DFT results

Within r²SCAN+rVV10, CoCp(CO)2 adsorbed on TiN(111), with a full layer of NH in the places of the next N (coverage 1.08 per nm², intact) (remark: an idealized termination) is found to have a min. nonbonded d(O···H), O in adsorbate, H in surface of 2.36 Å, a maximum change in Co–C bond length upon adsorption of 0.051 Å and a largest C-C bond length change upon adsorption of 0.025 Å.
Within r²SCAN+rVV10, Mo(CO)6 adsorbed on H-terminated Si(111), with one H on each top Si atom (intact molecule, surface coverage 0.87 nm^-2) is found to have a min. nonbonded d(O···H), O in adsorbate, H in surface of 2.77 Å.
W(CO)6 adsorbed on the (0001) face of β-Si3N4 carrying 6.0 × 10¹⁴ cm⁻² NH2 and 6.0 × 10¹⁴ cm⁻² NH (intact molecule, surface coverage 0.67 nm^-2) was studied in r²SCAN+rVV10 (remark: at best metastable, as a reacted form is lower in r2SCAN+rVV10), where its min. nonbonded d(O···H), O in adsorbate, H in surface equals 2.45 Å.